Compound, Symmetry, System, Theory, Remark, Result
zincblende Sn0.5Ge0.5, -, -, WC, doubtful, density of states within about 0.2 eV of the Fermi level 0.069 states/eV per atom
ordered Mg0.5Zn0.5SnO2, Pmmm, with the lattice vectors of MgCu2ZnO4, r²SCAN+rVV10, -, density of states within about 0.2 eV of the Fermi level 0.295 states/eV per atom
ordered CdS0.5Se0.5, P4/nmm, -, DFT-PBE, doubtful, density of states within about 0.2 eV of the Fermi level 0.091 states/eV per atom
face-centered cubic Ta, -, -, DFT-PBEsol, -, density of states within about 0.2 eV of the Fermi level 1.197 states/eV per atom; mean Fermi velocity 5.741 10⁵ m/s; energy relative to the P42/mnm structure 256.0 meV/atom